Simulation summary

| Formula | Space group | Case | Theory | Result |
|---|---|---|---|---|
| C3S2 (carbon subsulfide) | Cmce, No. 64 | - | TASK | electron effective mass m* 1.39 mₑ |
| PbPd6Bi | Cmmm | Cmmm order | hybrid DFT (HSE06) | D(E) averaged from about 0.4 eV below to about 0.4 eV above EF 0.350 states/eV per atom |
| Hf3Sr4O10 | I4/mmm, No. 139 | pressure: 15 GPa | DFT (PBEsol) | electron effective mass m* 0.45 mₑ |
| Na2SrS2 | I4/mmm, No. 139 | using the SrAg2S2 cell parameters | DFT (PBEsol) | incompressibility 60 GPa |